{"compound": "clean Cu(111) surface", "system": "reaction [C4H9S]* + Ru(dmbd)(CO)3 → [C4H9S]Ru(dmbd)(CO)2* + CO (Ru(dmbd)(CO)3 = tricarbonyl(2,3-dimethylbutadiene)ruthenium) at a full inhibitor layer of butanethiol (bound by BuSH → C4H9S* + ½ H2; 6.1 per nm²), less one molecule per cell,, 1.48 nm² cell", "method": "r²SCAN+rVV10", "remark": "a spectator ligand has slipped on or left its metal", "Bader partial charge on the reacting S atom in the transition-state structure [e]": -0.47, "Bader partial charge on the reacting Ru atom in the transition-state structure [e]": 0.77, "Bader partial charge on the reacting C atom in the transition-state structure [e]": 0.80}